Q: What does DFT (r2SCAN) give for SnRhY2Si [C2/m]?
A: The reflectance at 450 nm is 45 %, the reflectance at 550 nm is 45 %, the reflectance at 633 nm is 44 % and the reflectance at 650 nm is 44 %.

Q: What does DFT (r2SCAN) give for Al2Au2Dy [P4/nmm]?
A: The reflectance at 450 nm is 47 %, the reflectance at 550 nm is 47 %, the reflectance at 633 nm is 58 % and the reflectance at 650 nm is 60 %.

Q: What does DFT (r2SCAN) give for Rh4Hf3Ge2Si2 [Immm]?
A: The reflectance at 450 nm is 51 %, the reflectance at 550 nm is 50 %, the reflectance at 633 nm is 51 % and the reflectance at 650 nm is 51 %.

Task: estimate the DFT (r2SCAN) result for Y3MgPd3 [Cmcm].
Answer: reflectance at 450 nm 37 %, reflectance at 550 nm 60 %, reflectance at 633 nm 63 % and reflectance at 650 nm 64 %

Q: What does DFT (r2SCAN) give for Rh3Sr3P [C2/m]?
A: The reflectance at 450 nm is 46 %, the reflectance at 550 nm is 47 %, the reflectance at 633 nm is 46 % and the reflectance at 650 nm is 46 %.

Task: estimate the DFT (r2SCAN) result for Hf4SnC2Te [P-6m2].
Answer: reflectance at 450 nm 42 %, reflectance at 550 nm 44 %, reflectance at 633 nm 50 % and reflectance at 650 nm 51 %

Q: What does DFT (r2SCAN) give for L12 trinickel aluminide?
A: The reflectance at 450 nm is 61 %, the reflectance at 550 nm is 66 %, the reflectance at 633 nm is 67 % and the reflectance at 650 nm is 68 %.

Task: estimate the DFT (r2SCAN) result for CuAuIn [Imma].
Answer: reflectance at 450 nm 64 %, reflectance at 550 nm 66 %, reflectance at 633 nm 69 % and reflectance at 650 nm 69 %

Task: estimate the DFT (r2SCAN) result for AlMn5Ti4 [P4/mmm].
Answer: reflectance at 450 nm 46 %, reflectance at 550 nm 44 %, reflectance at 633 nm 47 % and reflectance at 650 nm 48 %

Task: estimate the DFT (r2SCAN) result for AgMg2BaSi [I4mm].
Answer: reflectance at 450 nm 54 %, reflectance at 550 nm 58 %, reflectance at 633 nm 50 % and reflectance at 650 nm 50 %

Q: What does DFT (r2SCAN) give for Ag2Sr2Ba [P21/m]?
A: The reflectance at 450 nm is 50 %, the reflectance at 550 nm is 61 %, the reflectance at 633 nm is 64 % and the reflectance at 650 nm is 64 %.

Q: What does DFT (r2SCAN) give for SnCu2SeS2 [Cmc21]?
A: The reflectance at 450 nm is 28 %, the reflectance at 550 nm is 31 %, the reflectance at 633 nm is 34 % and the reflectance at 650 nm is 34 %.

Task: estimate the DFT (r2SCAN) result for AlAg [P21/m].
Answer: reflectance at 450 nm 71 %, reflectance at 550 nm 67 %, reflectance at 633 nm 65 % and reflectance at 650 nm 65 %

Task: estimate the DFT (r2SCAN) result for ZnNiCo2N [P4/mmm].
Answer: reflectance at 450 nm 37 %, reflectance at 550 nm 47 %, reflectance at 633 nm 51 % and reflectance at 650 nm 51 %

Q: What does r2SCAN+rVV10 give for Ba7BiSb2O2 [I4/mmm]?
A: The reflectance at 450 nm is 31 %, the reflectance at 550 nm is 32 %, the reflectance at 633 nm is 28 % and the reflectance at 650 nm is 27 %.

Task: estimate the DFT (r2SCAN) result for NpOSe [P4/nmm].
Answer: reflectance at 450 nm 32 %, reflectance at 550 nm 34 %, reflectance at 633 nm 34 % and reflectance at 650 nm 33 %